First-principles data

When PdIrCo4Pt2 (space group P2/m) (1 + 1 superlattice) is calculated with DFT-PBEsol, the mean atomic volume is 12.8 Å³/atom.
We ran DFT-PBE on WMoGe₂Si₂ (space group No. 99) (1:1 superlattice) and found that its mean atomic volume is 14.5 Å³/atom.
We ran PET-MAD-S 1.6+D3(BJ) (machine-learned potential) on ZrHfS₂Se₂ (space group No. 156) (1:1 superlattice) and found that its incompressibility is 34 GPa.
We ran WC on CaSrN (space group No. 10) (1:1 superlattice) (remark: doubtful: it includes the strain energy of another functional's geometry) and found that its enthalpy of formation is -0.76 eV atom⁻¹.
We ran r2SCAN+SOC on ThZn2 (space group P6/mmm) (remark: doubtful: it includes the strain energy of another functional's geometry) and found that its enthalpy of formation is -0.31 eV atom⁻¹.
When a two-dimensional structure of titanium diselenide (TiSe₂) is calculated with DFT-PBE, the computed E_g is 0.00 eV.
When a two-dimensional structure of GeSb₂Se₄ (two monolayers stacked with a 180° twist, selenium above deeper-lying selenium) is calculated with rev-vdW-DF2 (remark: doubtful), the workfunction is 5.78 eV.
We ran DFT-PBEsol on Fe₂SbSe (space group No. 187) and found that its mean atomic volume is 15.6 Å³/atom.
When IrNiY (space group No. 74) (1:1 superlattice) is calculated with DFT-PBEsol, the mean nearest-neighbour (NN) distance of nickel for a coordination number of 6 is 2.550 Å.
We ran rev-vdW-DF2 on a two-dimensional structure of molybdenum disulphide (MoS₂) (remark: doubtful: it includes the strain energy of another functional's geometry) and found that its enthalpy of formation is -0.97 eV atom⁻¹.
We ran HSE06@PBE on a two-dimensional structure of WSSe (bilayer, parallel stacking, S over W) (remark: doubtful) and found that its CBM depth below vacuum is 2.95 eV.
When LaYLuAlO6 (space group R3) (1 + 1 superlattice) is calculated with SevenNet-0 (machine-learned potential), the elastic stiffness constant C44 is 57.32 GPa, the frequency of the highest optical mode at Γ in the computed cell is 606.0 cm^-1, the Hill-averaged Poisson ratio is 0.328, the polycrystalline longitudinal sound velocity is 5.854 km s⁻¹, the transverse elastic wave velocity in the polycrystal is 2.960 km s⁻¹ and the Debye temperature (elastic) is 413.9 K.